Calculated properties

compound & space group & case & method & remark & defect formation energy [eV] \\
\hline
TaPt$_{2}$S$_{2}$Se$_{4}$ & P3m1 & neutral sulfur-on-selenium antisite defect (SSe) (site 2 of 4), relative to the pure elements, supercell of 36 atoms & PET-MAD-S 1.6 (machine-learned potential) & doubtful: it includes the strain energy of another functional's geometry & -0.3 \\
La$_{4}$RhPd & P4/mcc & neutral lanthanum-site vacancy (VLa), relative to the pure elements, supercell of 24 atoms & MACE-MPA-0 (machine-learned potential) & - & 1.3 \\
TiRh5Zn2 & I4/mmm & neutral Rh vacancy (next to 8 Rh and 4 Ti), 32-atom cell, from the pure elements & SOGGA & doubtful: it includes the strain energy of another functional's geometry & 3.3 \\
La$_{6}$P$_{5}$S & C2/m & neutral phosphorus-site vacancy (VP) (site 3 of 3), relative to the pure elements, supercell of 36 atoms & DFT-r2SCAN & doubtful & 3.9 \\
Sc$_{5}$CSe$_{4}$ & I4/m & neutral scandium self-interstitial (Sc$_{i}$), relative to the pure elements, supercell of 30 atoms & DFT-PBEsol & - & 3.3 \\
Hg$_{6}$ZnSe$_{3}$Te$_{4}$ & Cm & neutral tellurium-site vacancy (VTe) (site 1 of 4), relative to the pure elements, supercell of 42 atoms & SevenNet-l3i5 (machine-learned potential) & - & 1.7 \\
LaPdAuSn$_{2}$ & P4/nmm & neutral gold-site vacancy (VAu), relative to the pure elements, supercell of 30 atoms & DFT-PBEsol & - & 1.0 \\
Ti$_{4}$CoPd & P4/mmm & neutral titanium-site vacancy (VTi) (14-fold site), relative to the pure elements, supercell of 24 atoms & DFT-PBEsol & - & 2.7 \\
Fe$_{4}$RhPt & F$\bar{4}$3m & neutral rhodium-site vacancy (VRh), relative to the pure elements, supercell of 24 atoms & DFT-HSE06 & doubtful: it includes the strain energy of another functional's geometry & 2.6 \\
HfTa$_{2}$Si$_{2}$ & P4/mbm & neutral silicon-site vacancy (VSi), relative to the pure elements, supercell of 40 atoms & PET-MAD-S 1.6 (machine-learned potential) & - & 2.4 \\
Ba$_{5}$Sr$_{4}$ & I4/mmm & neutral strontium self-interstitial (Sr$_{i}$), 27-atom supercell, Ba-rich conditions & r2SCAN+SOC & doubtful: it includes the strain energy of another functional's geometry & 1.8 \\
ZrPd$_{3}$ & I4/mmm & neutral zirconium-on-palladium antisite defect (ZrPd) (site 2 of 2), 32-atom supercell, Zr-rich conditions & DFT-HSE06 & doubtful: it includes the strain energy of another functional's geometry & -0.2 \\
Sc$_{4}$InN$_{3}$ & P6$_{3}$/mmc & neutral scandium self-interstitial (Sc$_{i}$), relative to the pure elements, supercell of 48 atoms & DFT (LDA) & doubtful: it includes the strain energy of another functional's geometry & 1.7 \\
In$_{7}$As$_{3}$Sb$_{4}$ & Cm & neutral indium-site vacancy (VIn) (site 4 of 7), relative to the pure elements, supercell of 42 atoms & r2SCAN+D4 & doubtful: it includes the strain energy of another functional's geometry & 2.6 \\
VIr$_{6}$Rh & P4/mmm & neutral iridium-on-vanadium antisite defect (Ir$_{V}$), relative to the pure elements, supercell of 32 atoms & DFT-r2SCAN & - & 2.2 \\
Sn$_{5}$STe$_{4}$ & C2/m & neutral oxygen at an interstitial site (O$_{i}$), relative to the pure elements, supercell of 30 atoms & DFT-PBEsol & - & -0.9 \\
Mg2Fe3P & R-3m & neutral Fe vacancy, 24-atom cell, from the pure elements & DFT-r2SCAN & not the ground state & 1.0 \\
SnSi5 & P3m1 & neutral Si-on-Sn antisite (site 1 of 2), 36-atom cell, Sn-rich & DFT-HSE06 & doubtful: it includes the strain energy of another functional's geometry & -0.8 \\
Ga$_{4}$B$_{2}$As$_{5}$Sb & P3m1 & neutral arsenic-site vacancy (VAs) (site 1 of 5), relative to the pure elements, supercell of 36 atoms & r2SCAN+rVV10 & doubtful: it includes the strain energy of another functional's geometry & 3.9 \\
NiBiSe & P2$_{1}$3 & neutral selenium-on-bismuth antisite defect (SeBi), relative to the pure elements, supercell of 24 atoms & r2SCAN+rVV10 & - & 0.2 \\
TaW$_{2}$MoSe$_{8}$ & P$\bar{6}$m2 & neutral molybdenum-on-selenium antisite defect (MoSe) (site 2 of 4), relative to the pure elements, supercell of 36 atoms & r2SCAN+rVV10 & - & 5.2 \\
MgLa2Al & P4/mmm & neutral La-on-Al antisite, 32-atom cell, from the pure elements & OFR2 & doubtful: it includes the strain energy of another functional's geometry & 0.9 \\
Sc6Sn2O & Fm-3m & neutral Sc vacancy, 36-atom cell, from the pure elements & DFT-HSE06 & doubtful: it includes the strain energy of another functional's geometry & 0.5 \\
KICl$_{2}$ & R$\bar{3}$m & neutral iodine self-interstitial (I$_{i}$), relative to the pure elements, supercell of 28 atoms & r2SCAN+rVV10 & doubtful: it includes the strain energy of another functional's geometry & 0.3 \\
ZrTiCu2Si4 & P4mm & neutral Cu-on-Zr antisite, 32-atom cell, from the pure elements & DFT-r2SCAN & - & 4.0 \\
Bi$_{2}$S$_{3}$ & P$\bar{1}$ & neutral sulfur-site vacancy (VS) (2-fold site), 30-atom supercell, Bi-rich conditions & MACE-MPA-0 (machine-learned potential) & - & 0.6 \\
Ti$_{4}$N$_{3}$ & Cmmm & neutral titanium-site vacancy (VTi) (4-fold site), 28-atom supercell, N-rich conditions & DFT-r2SCAN & - & -0.1 \\
Sr$_{3}$RhN$_{3}$ & P6$_{3}$/m & neutral nitrogen-site vacancy (VN), relative to the pure elements, supercell of 28 atoms & TM & doubtful: it includes the strain energy of another functional's geometry & 1.2 \\
GaAl$_{4}$As$_{2}$Sb$_{3}$ & P1 & neutral antimony-site vacancy (VSb) (next to 4 Al), relative to the pure elements, supercell of 40 atoms & DFT-PBEsol & - & 3.2 \\
ScGaO$_{3}$ & R3 & neutral scandium self-interstitial (Sc$_{i}$), relative to the pure elements, supercell of 40 atoms & DFT-HSE06 & doubtful: it includes the strain energy of another functional's geometry & 1.6 \\
In$_{7}$P$_{4}$Sb$_{3}$ & P1 & neutral antimony-on-phosphorus antisite defect (SbP) (site 4 of 4), relative to the pure elements, supercell of 28 atoms & DFT-HSE06 & doubtful: it includes the strain energy of another functional's geometry & 0.3 \\
La4AgGa & P4/mcc & neutral La vacancy, 24-atom cell, from the pure elements & DFT-PBEsol & - & 1.8 \\